First-principles data

Calculations on trigonal YAlTeO6 (10-11) [P-31c, No. 163] with DFT-r2SCAN (remark: may be polar) yield an E_surf of 1.59 J m⁻².
Calculations on a (010) slab of monoclinic mercury nitride (HgN3) [P21/c, No. 14] with r²SCAN+rVV10 yield an E_surf of 0.33 J m⁻².
With DFT-r2SCAN, we obtain for a (11-1) slab of monoclinic lead zirconium oxide (PbZrO4) [P2/c, No. 13] an E_surf of 1.06 J m⁻².
With r²SCAN+rVV10, we obtain for hexagonal TiAsH (10-11) [P-6m2, No. 187] an E_surf of 1.56 J m⁻².
With r²SCAN+rVV10, we obtain for triclinic In3AsSe6 (010) [P-1, No. 2] an E_surf of 0.26 J m⁻².
Calculations on tetragonal Ba8Ta7TcO16N8 (102) [P4mm, No. 99] with DFT-r2SCAN yield an E_surf of 1.31 J m⁻².
With r²SCAN+rVV10, we obtain for a (201) slab of orthorhombic BiMg2O2(AsO4) [Cmcm, No. 63] an E_surf of 1.05 J m⁻².
Calculations on a (110) slab of orthorhombic vanadium iron germanide (V2FeGe) [Ama2, No. 40] with DFT-r2SCAN yield an E_surf of 2.09 J m⁻².